Relaxed structures from a DFT study of the reaction O-H* + ZrI4 → O-ZrI3* + HI (first ligand exchange) on hydroxylated α-Al2O3(0001), with 15.3 bridging OH per nm²

They can include metastable forms, forms that only their symmetry keeps from distorting, and reference structures, such as a clean host or a free molecule. Many lattices were held, and may come from another functional. Learned potentials proposed many of the starting structures, and made any amorphous part.

A slab (49 Al, 20 H, 3 I, 84 O and 1 Zr atoms), relaxed in r2SCAN+rVV10 with the first 35 atoms held:
157
Lattice="12.5758 0 0 -6.2879 10.891 0 0 0 25" pbc="T T F"
Al 0.001 0 6
Al 8.085 1.556 6
Al 3.594 3.112 6
Al -0.897 4.668 6
Al 7.187 6.224 6
Al 2.696 7.78 6
Al -1.796 9.335 6
O 11.002 0.59 6.137
O 1.299 1.069 6.137
O 3.871 1.453 6.137
O 6.511 2.146 6.137
O 9.383 2.625 6.137
O -0.621 3.009 6.137
O 2.019 3.702 6.137
O 4.892 4.181 6.137
O 7.464 4.565 6.137
O -2.472 5.258 6.137
O 0.401 5.737 6.137
O 2.972 6.121 6.137
O 5.612 6.814 6.137
O -4.091 7.293 6.137
O -1.519 7.677 6.137
O 1.121 8.369 6.137
O 3.994 8.848 6.137
O 6.565 9.233 6.137
O -3.37 9.925 6.137
O -0.498 10.404 6.137
O 2.074 10.789 6.137
Al 5.391 1.038 7.002
Al 0.899 2.594 7.002
Al 8.984 4.149 7.002
Al 4.492 5.705 7.002
Al 0.001 7.261 7.002
Al -4.491 8.817 7.002
Al 3.594 10.373 7.002
Al 2.695 0.516 7.278
Al 10.779 2.073 7.279
Al 6.291 3.63 7.278
Al 1.796 5.187 7.274
Al -2.695 6.744 7.278
Al 5.392 8.299 7.279
Al 0.899 9.857 7.278
O 4.278 0.069 8.279
O 6.789 0.562 8.278
O 9.6 0.933 8.277
O -0.214 1.621 8.28
O 2.297 2.115 8.274
O 5.111 2.49 8.276
O 7.871 3.178 8.281
O 10.382 3.667 8.276
O 0.615 4.044 8.279
O 3.376 4.734 8.28
O 5.888 5.223 8.277
O 8.701 5.597 8.278
O -1.116 6.292 8.275
O 1.398 6.784 8.277
O 4.206 7.153 8.276
O 6.974 7.845 8.275
O -3.092 8.339 8.273
O -0.284 8.713 8.278
O 2.477 9.405 8.278
O 4.991 9.893 8.275
O -4.773 10.266 8.274
Al 3.601 3.106 9.134
Al -0.908 4.666 9.142
Al 2.695 7.787 9.146
Al 8.089 1.557 9.157
Al 7.191 6.224 9.151
Al -1.801 9.339 9.154
Al -6.284 10.882 9.154
Al 5.397 1.035 9.613
Al 0.893 2.573 9.602
Al 8.979 4.149 9.616
Al 4.502 5.709 9.601
Al -0.014 7.283 9.598
Al -4.489 8.815 9.611
Al 3.595 10.378 9.61
O 0.202 5.638 10.438
O 5.804 6.707 10.444
O 8.364 0.13 10.458
O 11.191 0.477 10.462
O 1.119 0.953 10.456
O 3.868 1.677 10.454
O 6.694 2.041 10.471
O 9.205 2.523 10.471
O -0.606 3.232 10.47
O 2.202 3.592 10.454
O 4.689 4.079 10.475
O 7.458 4.789 10.466
O -2.28 5.136 10.467
O 2.964 6.34 10.454
O 8.306 7.182 10.461
O -1.527 7.901 10.456
O 1.308 8.253 10.472
O 3.81 8.736 10.45
O 6.568 9.453 10.458
O -3.18 9.81 10.462
O -0.676 10.294 10.462
Al 1.769 5.194 11.243
Al 2.701 0.501 11.398
Al 10.788 2.064 11.403
Al 6.292 3.633 11.414
Al -2.694 6.735 11.394
Al 5.401 8.294 11.394
Al 0.912 9.87 11.395
Al 12.56 0.006 11.724
Al 8.07 1.589 11.73
Al 3.581 3.103 11.689
Al -0.889 4.653 11.717
Al 7.162 6.243 11.715
Al 2.705 7.822 11.722
Al -1.796 9.341 11.723
O -1.277 6.215 12.524
O 4.224 7.31 12.521
O 6.933 0.457 12.597
O 9.607 1.107 12.569
O -0.418 1.525 12.615
O 2.428 2.021 12.56
O 5.092 2.687 12.58
O 7.652 3.103 12.628
O -1.99 3.543 12.636
O 0.675 4.342 12.645
O 3.15 4.696 12.62
O 5.996 5.133 12.565
H 3.938 5.291 12.648
O 8.692 5.77 12.585
H 0.667 7.089 12.642
O 6.767 7.762 12.612
O -2.936 8.22 12.601
H 7.511 8.388 12.649
O -0.241 8.873 12.564
O 2.281 9.333 12.608
O 5.13 9.772 12.583
O -4.763 10.442 12.573
O -2.215 10.865 12.613
H 4.822 0.592 12.666
H 0.354 2.109 12.689
H 8.383 3.742 12.691
O 1.566 6.686 12.656
H 3.038 9.943 12.66
H 7.271 0.193 13.457
H 9.771 1.336 13.485
H 2.639 1.814 13.478
H 5.257 2.874 13.506
H -1.596 3.247 13.464
H 6.179 4.971 13.496
H 8.756 6.06 13.497
H -1.373 6.227 13.484
H 4.376 7.35 13.473
H -2.653 8.063 13.506
H -0.105 9.078 13.493
H 5.418 9.502 13.459
H -4.617 10.686 13.49
Zr 1.641 5.014 14.208
I 3.998 5.887 15.651
I -0.19 6.593 15.71
I 1.33 2.705 15.777

A slab (49 Al, 20 H, 3 I, 84 O and 1 Zr atoms), relaxed in r2SCAN+rVV10 with the first 35 atoms held:
157
Lattice="12.5758 0 0 -6.2879 10.891 0 0 0 25" pbc="T T F"
Al 0.001 0 6
Al 8.085 1.556 6
Al 3.594 3.112 6
Al -0.897 4.668 6
Al 7.187 6.224 6
Al 2.696 7.78 6
Al -1.796 9.335 6
O 11.002 0.59 6.137
O 1.299 1.069 6.137
O 3.871 1.453 6.137
O 6.511 2.146 6.137
O 9.383 2.625 6.137
O -0.621 3.009 6.137
O 2.019 3.702 6.137
O 4.892 4.181 6.137
O 7.464 4.565 6.137
O -2.472 5.258 6.137
O 0.401 5.737 6.137
O 2.972 6.121 6.137
O 5.612 6.814 6.137
O -4.091 7.293 6.137
O -1.519 7.677 6.137
O 1.121 8.369 6.137
O 3.994 8.848 6.137
O 6.565 9.233 6.137
O -3.37 9.925 6.137
O -0.498 10.404 6.137
O 2.074 10.789 6.137
Al 5.391 1.038 7.002
Al 0.899 2.594 7.002
Al 8.984 4.149 7.002
Al 4.492 5.705 7.002
Al 0.001 7.261 7.002
Al -4.491 8.817 7.002
Al 3.594 10.373 7.002
Al 2.695 0.517 7.278
Al 10.779 2.074 7.279
Al 6.291 3.63 7.278
Al 1.796 5.187 7.275
Al -2.696 6.742 7.278
Al 5.393 8.299 7.278
Al 0.9 9.857 7.278
O 4.28 0.068 8.282
O 6.788 0.559 8.28
O 9.599 0.932 8.276
O -0.213 1.624 8.28
O 2.297 2.116 8.274
O 5.11 2.488 8.277
O 7.869 3.176 8.28
O 10.381 3.666 8.274
O 0.614 4.048 8.282
O 3.376 4.735 8.279
O 5.887 5.224 8.275
O 8.699 5.596 8.276
O -1.114 6.293 8.277
O 1.398 6.786 8.278
O 4.206 7.153 8.274
O 6.973 7.846 8.272
O -3.091 8.338 8.274
O -0.283 8.713 8.281
O 2.478 9.404 8.278
O 4.993 9.896 8.274
O -4.771 10.267 8.273
Al 3.6 3.106 9.135
Al 2.698 7.787 9.141
Al 8.089 1.556 9.157
Al -0.912 4.665 9.151
Al 7.189 6.223 9.151
Al -1.801 9.336 9.154
Al -6.281 10.888 9.154
Al 5.395 1.032 9.615
Al 0.89 2.581 9.605
Al 8.974 4.146 9.616
Al 4.504 5.707 9.6
Al -0.012 7.282 9.596
Al -4.49 8.816 9.606
Al 3.602 10.383 9.609
O 5.804 6.709 10.44
O 8.296 7.18 10.449
O 3.822 8.739 10.445
O 8.366 0.126 10.457
O 11.194 0.484 10.461
O 1.121 0.958 10.456
O 3.867 1.674 10.458
O 6.692 2.032 10.473
O 9.202 2.52 10.47
O -0.603 3.246 10.475
O 2.203 3.594 10.453
O 4.688 4.076 10.472
O 7.448 4.784 10.458
O -2.282 5.134 10.457
O 0.204 5.657 10.453
O 2.968 6.343 10.455
O -1.525 7.898 10.464
O 1.312 8.25 10.478
O 6.573 9.461 10.454
O -3.18 9.811 10.46
O -0.673 10.286 10.474
Al 1.771 5.194 11.249
Al 2.699 0.506 11.401
Al 10.79 2.078 11.407
Al 6.289 3.628 11.414
Al -2.724 6.721 11.375
Al 5.422 8.304 11.391
Al 0.922 9.86 11.382
Al 12.561 0.018 11.725
Al 8.068 1.581 11.731
Al 3.578 3.107 11.692
Al -0.891 4.688 11.74
Al 7.15 6.237 11.721
Al 2.752 7.824 11.71
Al -1.812 9.338 11.72
O 8.678 5.744 12.546
O 4.261 7.318 12.519
O 6.934 0.428 12.598
O 9.606 1.109 12.572
O -0.422 1.534 12.613
O 2.428 2.026 12.567
O 5.089 2.682 12.583
O 7.646 3.093 12.626
O -1.998 3.555 12.622
O 0.68 4.389 12.642
O 3.145 4.703 12.608
O 5.985 5.126 12.558
H 3.942 5.285 12.64
O -1.405 6.186 12.598
O 6.78 7.768 12.605
O -2.958 8.22 12.582
H 7.543 8.37 12.643
O -0.254 8.81 12.596
O 2.287 9.327 12.597
O 5.137 9.78 12.58
O -4.762 10.451 12.571
O -2.209 10.86 12.617
H 4.822 0.595 12.667
H 0.344 2.124 12.702
H 8.375 3.735 12.678
O 1.64 6.721 12.699
H 3.03 9.953 12.661
H -0.832 6.93 12.806
H 0.859 7.303 12.79
H 7.287 0.178 13.457
H 9.784 1.338 13.485
H 2.633 1.821 13.486
H 5.248 2.896 13.505
H -1.636 3.301 13.478
H 6.137 4.982 13.498
H 8.885 5.921 13.464
H 4.416 7.342 13.47
H -2.71 7.994 13.482
H -0.15 9.115 13.505
H 5.429 9.507 13.454
H -4.615 10.68 13.491
Zr 1.647 5.036 14.229
I 4.103 5.665 15.633
I 0.029 6.785 15.716
I 1.119 2.744 15.76

A slab (49 Al, 20 H, 3 I, 84 O and 1 Zr atoms), relaxed in r2SCAN+rVV10 with the first 35 atoms held:
157
Lattice="12.5758 0 0 -6.2879 10.891 0 0 0 25" pbc="T T F"
Al 0.001 0 6
Al 8.085 1.556 6
Al 3.594 3.112 6
Al -0.897 4.668 6
Al 7.187 6.224 6
Al 2.696 7.78 6
Al -1.796 9.335 6
O 11.002 0.59 6.137
O 1.299 1.069 6.137
O 3.871 1.453 6.137
O 6.511 2.146 6.137
O 9.383 2.625 6.137
O -0.621 3.009 6.137
O 2.019 3.702 6.137
O 4.892 4.181 6.137
O 7.464 4.565 6.137
O -2.472 5.258 6.137
O 0.401 5.737 6.137
O 2.972 6.121 6.137
O 5.612 6.814 6.137
O -4.091 7.293 6.137
O -1.519 7.677 6.137
O 1.121 8.369 6.137
O 3.994 8.848 6.137
O 6.565 9.233 6.137
O -3.37 9.925 6.137
O -0.498 10.404 6.137
O 2.074 10.788 6.137
Al 5.39 1.038 7.002
Al 0.899 2.594 7.002
Al 8.984 4.149 7.002
Al 4.492 5.705 7.002
Al 0.001 7.261 7.002
Al -4.49 8.817 7.002
Al 3.594 10.373 7.002
Al 2.695 0.516 7.279
Al 10.778 2.072 7.279
Al 6.291 3.63 7.278
Al 1.798 5.189 7.274
Al -2.696 6.744 7.278
Al 5.391 8.299 7.28
Al 0.899 9.855 7.28
O 4.276 0.068 8.281
O 6.788 0.559 8.279
O 9.599 0.933 8.282
O -0.217 1.622 8.283
O 2.295 2.114 8.276
O 5.109 2.488 8.277
O 7.871 3.177 8.282
O 10.38 3.666 8.274
O 0.615 4.042 8.278
O 3.379 4.732 8.277
O 5.891 5.224 8.277
O 8.7 5.598 8.276
O -1.114 6.29 8.27
O 1.401 6.783 8.276
O 4.21 7.155 8.273
O 6.973 7.847 8.276
O -3.094 8.34 8.274
O -0.284 8.712 8.277
O 2.478 9.406 8.279
O 4.99 9.896 8.28
O -4.775 10.267 8.276
Al 3.6 3.106 9.136
Al -0.907 4.666 9.13
Al 8.087 1.553 9.158
Al 7.193 6.227 9.153
Al 2.701 7.791 9.153
Al -1.801 9.335 9.158
Al 6.289 10.885 9.154
Al 5.393 1.03 9.613
Al 0.887 2.577 9.602
Al 8.974 4.147 9.612
Al 4.514 5.708 9.595
Al -0.01 7.281 9.598
Al -4.493 8.818 9.611
Al 3.592 10.376 9.621
O -2.286 5.144 10.45
O 0.209 5.63 10.433
O 2.985 6.341 10.438
O 5.807 6.707 10.448
O 8.361 0.123 10.47
O 11.187 0.487 10.482
O 1.111 0.955 10.459
O 3.865 1.678 10.457
O 6.693 2.036 10.466
O 9.199 2.522 10.474
O -0.618 3.235 10.473
O 2.206 3.593 10.453
O 4.696 4.077 10.472
O 7.459 4.789 10.463
O 8.301 7.186 10.461
O -1.53 7.897 10.45
O 1.311 8.244 10.465
O 3.802 8.738 10.463
O 6.561 9.457 10.46
O -3.187 9.812 10.466
O -0.684 10.29 10.465
Al 1.805 5.212 11.229
Al 2.692 0.514 11.399
Al 10.768 2.074 11.419
Al 6.298 3.631 11.406
Al -2.697 6.74 11.388
Al 5.386 8.295 11.392
Al 0.901 9.846 11.405
Al 12.564 0.004 11.723
Al 8.052 1.572 11.73
Al 3.601 3.102 11.698
Al -0.92 4.69 11.685
Al 7.166 6.245 11.721
Al 2.662 7.78 11.746
Al -1.815 9.355 11.733
O 4.222 7.32 12.527
O -0.269 8.858 12.539
O 6.92 0.44 12.595
O 9.585 1.129 12.606
O -0.381 1.563 12.564
O 2.419 2.047 12.566
O 5.115 2.665 12.572
O 7.655 3.101 12.623
H 0.843 3.285 12.618
O -2.005 3.577 12.615
O 0.693 4.26 12.586
O 3.185 4.645 12.645
O 6.005 5.127 12.57
H 3.978 5.23 12.646
O 8.708 5.762 12.561
O -1.295 6.2 12.586
O 1.588 6.567 12.613
H -0.604 6.886 12.606
O 6.762 7.763 12.616
O -2.932 8.212 12.609
O 2.255 9.297 12.628
O 5.139 9.778 12.606
O -4.762 10.443 12.571
O -2.234 10.882 12.616
H 4.812 0.599 12.671
H 8.389 3.738 12.658
H 7.517 8.376 12.654
H 3.021 9.893 12.697
H 7.22 0.162 13.465
H 9.644 1.443 13.511
H -0.421 1.625 13.525
H 2.608 1.845 13.487
H 5.273 2.871 13.495
H -1.72 3.456 13.528
H 6.213 4.945 13.491
H 8.869 6 13.476
H 4.404 7.359 13.471
H -2.573 7.961 13.467
H -0.062 8.881 13.48
H 5.462 9.461 13.454
H -4.552 10.619 13.489
Zr 1.674 5.421 14.191
I 0.682 3.077 15.634
I 4.042 5.709 15.709
I 0.218 7.255 15.747

A slab (49 Al, 20 H, 3 I, 84 O and 1 Zr atoms), relaxed in r2SCAN+rVV10 with the first 35 atoms held:
157
Lattice="12.5758 0 0 -6.2879 10.891 0 0 0 25" pbc="T T F"
Al 0.001 0 6
Al 8.085 1.556 6
Al 3.594 3.112 6
Al -0.897 4.668 6
Al 7.187 6.224 6
Al 2.696 7.78 6
Al -1.796 9.335 6
O 11.002 0.59 6.137
O 1.299 1.069 6.137
O 3.871 1.453 6.137
O 6.511 2.146 6.137
O 9.383 2.625 6.137
O -0.621 3.009 6.137
O 2.019 3.702 6.137
O 4.892 4.181 6.137
O 7.464 4.565 6.137
O -2.472 5.258 6.137
O 0.401 5.737 6.137
O 2.972 6.121 6.137
O 5.612 6.814 6.137
O -4.091 7.293 6.137
O -1.519 7.677 6.137
O 1.121 8.369 6.137
O 3.994 8.848 6.137
O 6.565 9.233 6.137
O -3.37 9.925 6.137
O -0.498 10.404 6.137
O 2.074 10.789 6.137
Al 5.391 1.038 7.002
Al 0.899 2.594 7.002
Al 8.984 4.149 7.002
Al 4.492 5.705 7.002
Al 0.001 7.261 7.002
Al -4.491 8.817 7.002
Al 3.594 10.373 7.002
Al 2.696 0.518 7.279
Al 10.779 2.075 7.28
Al 6.291 3.629 7.279
Al 1.795 5.187 7.276
Al -2.694 6.742 7.278
Al 5.391 8.3 7.278
Al 0.898 9.856 7.279
O 4.276 0.066 8.278
O 6.787 0.557 8.274
O 9.599 0.931 8.276
O -0.213 1.624 8.277
O 2.296 2.12 8.279
O 5.106 2.487 8.274
O 7.869 3.178 8.278
O 10.379 3.67 8.272
O 0.618 4.045 8.279
O 3.375 4.738 8.282
O 5.887 5.229 8.277
O 8.699 5.599 8.274
O -1.113 6.29 8.274
O 1.402 6.781 8.275
O 4.206 7.155 8.279
O 6.969 7.845 8.279
O -3.094 8.338 8.275
O -0.283 8.71 8.277
O 2.483 9.401 8.283
O 4.991 9.892 8.28
O -4.773 10.268 8.274
Al 0.005 0.004 9.147
Al 3.599 3.11 9.143
Al -0.904 4.664 9.146
Al 7.192 6.221 9.149
Al 2.693 7.779 9.141
Al 8.085 1.553 9.154
Al -1.798 9.334 9.155
Al 5.387 1.032 9.608
Al 0.896 2.597 9.612
Al 8.978 4.147 9.612
Al 4.493 5.701 9.598
Al -0.013 7.267 9.602
Al -4.484 8.815 9.604
Al 3.593 10.379 9.613
O 6.573 9.465 10.448
O 8.358 0.122 10.454
O 11.19 0.48 10.462
O 1.116 0.967 10.465
O 3.858 1.669 10.453
O 6.693 2.029 10.455
O 9.198 2.517 10.463
O -0.624 3.235 10.451
O 2.212 3.604 10.479
O 4.696 4.067 10.455
O 7.449 4.79 10.454
O -2.286 5.144 10.456
O 0.217 5.642 10.451
O 2.985 6.35 10.483
O 5.777 6.71 10.466
O 8.291 7.181 10.458
O -1.528 7.899 10.456
O 1.307 8.253 10.455
O 3.82 8.731 10.483
O -3.186 9.809 10.463
O -0.688 10.292 10.459
Al 5.429 8.315 11.347
Al 2.695 0.503 11.4
Al 10.78 2.078 11.401
Al 6.291 3.611 11.391
Al 1.782 5.208 11.354
Al -2.697 6.732 11.395
Al 0.89 9.863 11.386
Al 12.555 0.03 11.717
Al 8.064 1.578 11.727
Al 3.572 3.085 11.702
Al -0.909 4.684 11.711
Al 7.162 6.233 11.717
Al 2.654 7.814 11.701
Al -1.818 9.343 11.728
O 0.662 4.227 12.529
H 4.248 5.063 12.473
O 5.969 5.125 12.532
O 6.921 0.448 12.586
O 9.604 1.098 12.563
O -0.427 1.538 12.622
O 2.443 2.007 12.613
O 5.106 2.659 12.555
O 7.649 3.103 12.606
O -2.032 3.561 12.598
O 3.321 4.711 12.623
O 8.692 5.758 12.556
O -1.325 6.199 12.605
O 6.734 7.752 12.598
O -2.954 8.214 12.596
O -0.269 8.857 12.554
O 2.253 9.332 12.582
O 5.142 9.762 12.588
O -4.776 10.434 12.565
O -2.224 10.867 12.616
H 4.816 0.595 12.661
H 0.326 2.153 12.671
H 8.389 3.733 12.657
O 1.675 6.613 12.692
H -0.599 6.841 12.677
H 7.484 8.371 12.662
H 2.985 9.969 12.652
O 4.13 7.353 12.784
H 4.338 8.037 13.441
H 7.233 0.201 13.461
H 9.776 1.299 13.485
H 2.796 1.766 13.475
H 5.236 2.896 13.484
H -1.704 3.324 13.47
H 0.661 4.456 13.473
H 6.107 4.936 13.473
H 8.863 5.932 13.483
H -2.624 7.951 13.46
H -0.077 9.051 13.474
H 5.502 9.567 13.461
H -4.606 10.664 13.479
Zr 2.8 6.145 14.24
I 4.72 4.47 15.659
I 0.649 5.267 15.817
I 3.35 8.406 15.848
